Calculated properties

crystal	space group	case	functional	remark	surface energy [J/m2]
ordered Cd0.5Hg0.5BeS2 (11-20) surface	P3m1, no. 156	3.7 Å thick film	DFT (PBEsol)	-	0.17
Ba2Ge (010) surface	Pnma, no. 62	5.5 Å thick film	PET-MAD-S 1.6 (machine-learned potential)	-	0.33
3R-AgRhO2 (11-20) surface	-	6.2 Å thick film	DFT (PBE)	-	1.18
MoP	P-6m2	(11-20) surface, 11.2 Å film	SevenNet-l3i5 (machine-learned potential)	-	1.70
rock-salt SnSe	Fm-3m	(001) surface, 9.0 Å film	DFT (PBEsol)	doubtful: it includes the strain energy of another functional's geometry	0.30
Al3NPAs (11-20) surface	P3m1, no. 156	3.7 Å thick film	DFT (PBEsol)	-	0.35
NaCl-type strontium sulfide (110) surface	-	4.2 Å thick film	DFT (PBE)	-	0.67
Nb2CN (100) surface	Imm2, no. 44	7.5 Å thick film	r2SCAN meta-GGA	doubtful: it includes the strain energy of another functional's geometry	2.86
antifluorite sodium telluride (110) surface	-	10.2 Å thick film	PET-OMat-S (machine-learned potential)	-	0.26
ilmenite cadmium metastannate (11-20) surface	R-3, no. 148	11.0 Å thick film	DFT (PBE)	doubtful: it includes the strain energy of another functional's geometry	1.07
K2PtCl6-type rubidium hexachlorotitanate (111) surface	-	17.7 Å thick film	DFT-LDA	doubtful: it includes the strain energy of another functional's geometry	0.11
Ga3As2Sb	Imm2	(010) surface, 6.2 Å film	DFT (PBEsol)	-	0.69